Calculated properties

Calculations on As on Se's site in Bi2W4Se5S3Br3Cl3 in P3 with the study of a defect (r2SCAN+rVV10, against HSE06's band edges) yield a defect formation enthalpy at mid-gap E$_{F}$ under the growth conditions most favourable to the defect of 0.39 eV.

With DFT-r2SCAN, we obtain for Ta5Ni21Pt5Te10 in I4 a mass density of 10.45 g/cm³, a formation energy with respect to competing phases of 104 meV per atom, a cohesive energy of 4.86 eV/atom and an electronic DOS g(E$_{F}$) of 0.72 per eV per atom.

Calculations on Bi$_{4}$MgO$_{9}$ in No. 13 with DFT-r2SCAN yield a ΔH$_{f}$ of -1.30 eV/atom.

With DFT-r2SCAN, we obtain for Lu$_{2}$Tc$_{3}$Ge in No. 194 a volume of 17.6 Å³/atom.

With a fit to the RPA's screening (on r2SCAN's bands), we obtain for Ca$_{5}$V$_{4}$O$_{15}$ in No. 150 an inverse screening radius of 1.42 Å⁻¹.

Calculations on ε-niobium mononitride in No. 194 with DFT-r2SCAN yield an elongation of the equilibrium crystal shape of 1.49, a flatness of the equilibrium crystal shape of 1, an area fraction of the dominant facet family in the Wulff shape of 35 %, an average surface energy of the equilibrium crystal shape of 1.62 J m-2, a formation energy at a particle size of 5 nm of -0.950 eV/atom and an equilibrium morphology sphericity of 0.93.

Calculations on Ti$_{4}$Ge$_{4}$Sb$_{3}$Te in No. 129 with r2SCAN+rVV10 yield a magnetic moment per atom of 0.00 μB/atom.

With DFT-r2SCAN, we obtain for Cu at infinite dilution in Zr$_{2}$NbC$_{3}$ in No. 12 an E$_{sol}$(Cu) of 2.66 eV, an enthalpy of solution of Cu at saturation of 2.66 eV, a change in supercell volume due to one Cu atom of 9.2 Å^3 and a ΔH$_{sol}$(saturation) − ΔH$_{sol}$(elemental reference) of 0.00 eV.